DFT results

[transition-state theory on rev-vdW-DF2//r2SCAN+rVV10 (no better than guessing on published processes)] clean copper (111) versus OH-terminated amorphous SiO₂ (4.1 OH/nm²), initial uptake of HfCl4 after the inhibitor HCOOH (100 Pa; a layer with a one-molecule gap in each cell wherever it stays), precursor pressure of 10 Pa (remark: this method missed its lab check on sticking probabilities; first steps on ideal surfaces, not a film's selectivity; one patch of a glass that a learned potential made; the limits are for a further step that takes 1 s or no time; the slab has a lower form; this approach missed its lab check on selectivity; uptake on SiO2 may be too low): lower bound on the base-10 logarithm of the uptake rate on Cu(111) relative to SiO₂ at 350 °C = -8.8, upper limit of log10 of the uptake rate on Cu(111) over that on SiO₂ at 350 °C = 2.2